| Compound | Case | Theory | mag. moment on the Al (atomic spheres, 55.05 fs) [μ_B] | mag. moment on the Al (atomic spheres, 66.6 fs) [μ_B] | mag. moment on the Al (atomic spheres, 83.52 fs) [μ_B] | mag. moment on the Al (atomic spheres, 104.52 fs) [μ_B] |
|---|---|---|---|---|---|---|
| (111)-oriented aluminum with 10.9 × 10¹⁴ oxygen atoms/cm² added to its bare surface | recoil ejection of Al from the surface, 0 K, 0.83 nm² cell, one trajectory: Al kicked outward along the normal with 9.519 eV, 9 Al-Al and 3 Al-O bonds to the surface, 0.68 Å below the topmost atom | r²SCAN molecular dynamics | 0.00 | 0.00 | 0.00 | 0.10 |